Calculated properties

[DFT-LDA] GaAsO4 (gallium arsenate) in I-4, No. 82, using the GaVO4 cell parameters: calculated lowest direct band-gap energy E_dir = 3.235 eV
[WC] Ga4AlN4Sb in Imm2: density of states N(E) averaged over approximately E_F ± 0.4 eV = 0.133 states/eV per atom
[r2SCAN meta-GGA] indium gallium phosphide (In3Ga5P8) in R3m, No. 160 (remark: without LO-TO splitting): highest-frequency Γ mode without LO–TO splitting = 385 1/cm
[HSE06 hybrid DFT] Sr-Cu compound SrCu in Cmcm, No. 63 (remark: without LO-TO splitting): highest-frequency Γ mode without LO–TO splitting = 143 1/cm